HfTa (Pm-3m) was studied in HSE06, where its density of states within about 0.2 eV of the Fermi energy equals 1.649 states/eV per atom and its ⟨v<sub>F</sub>⟩ equals 4.549 10⁵ m/s.
Within rev-vdW-DF2, the Zr-V-W compound ZrVW (Imma, No. 74) (uniaxially strained by +2.4% along [001]) is found to have a density of states within about 0.2 eV of the Fermi energy of 1.160 states/eV per atom.
ScSiGe (Cmcm, No. 63) was studied in PBEsol (remark: doubtful), where its density of states within about 0.2 eV of the Fermi energy equals 0.376 states/eV per atom.
the Co-Cu-Al compound CoCuAl<sub>2</sub> (I4/mmm, No. 139) (uniaxially strained by +2% along [110]) was studied in AM05, where its density of states within about 0.2 eV of the Fermi energy equals 0.486 states/eV per atom.
MoWGe2Si2 (C2/m) (at 2.5 GPa) was studied in PBEsol, where its density of states within about 0.2 eV of the Fermi energy equals 0.134 states/eV per atom.
D022 vanadium trialuminide ((110) biaxial strain, ε = +2%) was studied in TPSS, where its density of states within about 0.2 eV of the Fermi energy equals 0.246 states/eV per atom, its ⟨v<sub>F</sub>⟩ equals 1.976 10⁵ m/s, its ΔE vs. the undeformed cell equals 11.29 meV per atom and its mean in-plane stress (negative in compression) equals 6.138 GPa.
Within LDA, the Zr-Ti-Zn-Ga compound ZrTiZnGa (I-4m2, No. 119) is found to have a density of states within about 0.2 eV of the Fermi energy of 0.753 states/eV per atom and a ⟨v<sub>F</sub>⟩ of 3.391 10⁵ m/s.
Within LDA, hexagonal tantalum heminitride (P-31m, No. 162) is found to have a density of states within about 0.2 eV of the Fermi energy of 0.358 states/eV per atom.